1. V3Cr4W5 [Imm2]: SevenNet-0 (machine-learned potential) volume 14.0 Å³/atom
2. Al2SSe2 [No. 9], under biaxial strain of +2% in the (010) plane: DFT (PBEsol) volume 24.3 Å³/atom
3. Na2CoSnI6 [R3]: MACE-MPA-0 (machine-learned potential) volume 36.7 Å³/atom
4. Zn3MgSe2Te2 [No. 156], at 8 GPa: DFT (LDA) volume 22.8 Å³/atom
5. IrRh2Mg3 [No. 65]: DFT (r2SCAN) volume 14.8 Å³/atom
6. CaC2N2Se2 [C2/c], +2.4% uniaxial strain along [010]: hybrid DFT (HSE06) volume 19.4 Å³/atom
7. SnCu2Br6 [No. 148]: r2SCAN+D3(BJ) volume 27.0 Å³/atom
8. Ga2InScN4 [No. 8]: DFT (PBEsol) volume 10.7 Å³/atom